- Sr2Ir3AuGe4 (P-4m2): r²SCAN main component V_zz of the EFG tensor at Sr 2.27 ×10²¹ V/m², electric field gradient asymmetry η at the strontium nucleus 0.61, magnitude of the Sr quadrupole coupling constant 16.7 MHz, frequency of the uppermost Sr NQR line 2.70 MHz
- LaPdSn2 (P21/m): r²SCAN imaginary dielectric function ε_2 (interband only) at 3 eV 14, imaginary dielectric function ε_2 (interband only) at 5 eV 8.6
- CoV3O8 (Iba2): r2SCAN+U density-of-states mass of conduction electrons 4.4 mₑ, effective density of states for electrons at T = 300 K 2.3e+20 per cm³, ΔE to next CB (same spin) 0.04 eV, hole effective mass 12 mₑ, density of states effective mass of holes 11 mₑ, effective density of states for holes at T = 300 K 8.9e+20 per cm³
- Ti2N2BrCl (Pmm2): r2SCAN+rVV10 shortest Ti–N distance 2.00 Å, shortest Ti–Cl distance 2.46 Å, shortest Ti–Br distance 2.58 Å
- RhCu2Sn4 (R-3m): r²SCAN N(E_F) 0.37 per eV per atom
- Sc2RuCu (P4/mmm): r²SCAN theoretical band gap 0.0 eV
- LaPt2ZnGa2 (P-3m1): r²SCAN La 5d electron count per atom (filled states) 2.0, mean energy of the filled lanthanum 5d states measured from the Fermi level -2.72 eV, La 4f electron count per atom (filled states) 0.2, mean energy of the filled lanthanum 4f states measured from the Fermi level -1.97 eV, Pt 5d electron count per atom (filled states) 9.0, mean energy of the filled platinum 5d states measured from the Fermi level -3.67 eV
- CaPt4Sb2 (P42/mnm): r²SCAN Pt 5d electron count per atom (filled states) 9.1, mean energy of the filled platinum 5d states measured from the Fermi level -3.52 eV, Sb 5s electron count per atom (filled states) 1.6, mean energy of the filled antimony 5s states measured from the Fermi level -10.72 eV, Sb 5p electron count per atom (filled states) 3.6, mean energy of the filled antimony 5p states measured from the Fermi level -4.69 eV